rev-vdW-DF2//r2SCAN+rVV10 gives AlCl3 adsorbed on GaN(10-10) carrying a single NH2 on every top-layer Ga and a single H on every top-layer N (not dissociated, surface concentration 1.01E14 cm-2) (remark: not checked against measurements; counts from the monomer, though the vapour can be largely dimers) an adsorption energy, defined as E(adsorbate/surface) − E(surface) − E(free adsorbate) of -2.50 eV.
LAK on r2SCAN geometries predicts that an O atom (bonded to 2 In and 1 Ga; 2.91 Å from the defect) at interstitial H (charge -1; as a hydroxyl; nearest metals In at 2.6 Å, In at 2.6 Å, In at 2.8 Å, Zn at 3.1 Å and In at 3.2 Å) in amorphous In-Ga-Zn oxide (In:Ga:Zn = 2:2:1) (remark: such values missed their lab check; a learned potential made the glass; metals trap two of the electrons, and in HSE06 such forms are almost never as stable as charge +1; includes a lasting rearrangement of the glass) has a ¹⁷O quadrupolar coupling constant C_Q of 3.94 MHz.
scalar-relativistic r2SCAN predicts that the F + Y system (two neutral atoms in free space) (lowest state found, V(r)/(Z_1Z_2e²/4πε_0r)) (remark: not checked against measurements) has a screening function Φ(R = 1 Å) of 0.00939, a screening function Φ(R = 1.1 Å) of 0.00602, a screening function Φ(R = 1.2 Å) of 0.00355, a screening function Φ(R = 1.3 Å) of 0.00170, a screening function Φ(R = 1.4 Å) of 0.000302 and a screening function Φ(R = 1.5 Å) of -0.000733.
GGA-PBEsol gives Sn2La (No. 65) (crystal structure from r2SCAN, cell edges a, c, b in order of increasing length) a Fermi velocity averaged over the Fermi surface of 6.37 ×10⁵ m/s.
rev-vdW-DF2//r2SCAN+rVV10 predicts that the reaction O-[C6H11]* + HfCl4 → O-HfCl3* + [C6H11]Cl at a full inhibitor layer of 3-hexyne (bound by hexyne + H* → C6H11*; 2.5 per nm²) on amorphous HfO2 surface bearing 6.7 OH groups per nm² (cell footprint 1.19 nm²) (remark: not checked against measurements; one patch of a glass that a learned potential made; the separated products may be too high) has an energy of the separated products relative to the separated reactants of -0.32 eV.
LDA predicts that polar Pca2₁ orthorhombic Hf0.5Zr0.5O2 (in-plane lattice fixed to the polar phase's (111) plane at -2% biaxial strain, most stable orientation of this phase, one Hf16Zr16O64 special quasirandom structure) (remark: not checked against measurements) has a relative energy (polar Pca2_1 film = 0) of -0.3 meV per formula unit.
r2SCAN+rVV10 predicts that the reaction MoO2(acac)2 → C10H13MoO6* + H* (by C-H scission; MoO2(acac)2 = bis(acetylacetonato)dioxomolybdenum) at a full inhibitor layer of butanethiol (bound by BuSH → C4H9S* + ½ H2; 5.9 per nm²), less one molecule per cell, on Mo (110), bare (cell footprint 1.54 nm²) (remark: an unconfirmed saddle) has an interatomic distance between the reacting carbon and hydrogen atoms at the transition state of 1.58 Å, an interatomic distance between the reacting hydrogen and molybdenum atoms at the transition state of 2.13 Å and an interatomic distance between the reacting carbon and molybdenum atoms at the transition state of 3.02 Å.
LAK on r2SCAN geometries gives an O atom (bonded to 4 In at 2.21 to 2.30 Å) in a-InGaZnO (In:Ga:Zn = 10:1:1) (quenched sample no. 4, free of defects) (remark: such values missed their lab check; a learned potential made the glass; the sign means little, as η is near 1) a ¹⁷O quadrupolar coupling constant C_Q of 1.35 MHz.
HSE06 gives a vanadium-on-cadmium substitution in zinc blende CdTe (No. 216) (remark: this method missed its lab check) a highest thermodynamically stable charge state of 1 e and a lowest thermodynamically stable charge state of 0.00 e.
PBEsol on r2SCAN geometries predicts that Na migration by the vacancy mechanism in TiN (Fm-3m) (on Ti's site, paired with a vacancy of Ti) (remark: not checked against measurements; activation energies built on it missed their lab check) has a migration energy for three-dimensional diffusion of 3.92 eV and a highest saddle-point energy for solute jumps, relative to the most stable solute–vacancy pair of 2.57 eV.
r2SCAN+rVV10 + spin-orbit coupling gives freestanding monolayer h-BN with B substituted at the N site (remark: the conduction band edge is a weakly bound state; such values missed their lab check) a (+/0) thermodynamic transition level below the conduction band edge of 5.64 eV and a (0/-) thermodynamic transition level below the conduction band edge of 2.09 eV.
PBEsol + non-self-consistent spin-orbit coupling on rescaled r2SCAN geometries predicts that a free-standing 0.43 nm thick (100) film of Mo2N (I41/amd) (2 atomic layers, 300 K, current along [001]) (remark: not checked against measurements) has a ballistic Landauer conductance per width of 4.74 G₀/nm, an area-specific ballistic conductance G_bal/A of 0.869 ×10¹⁵ S/m², a (G_bal/A)/(G_bal/A)_bulk of 0.989 and a conductivity ratio σ/σ_bulk assuming equal, constant relaxation times of 0.700.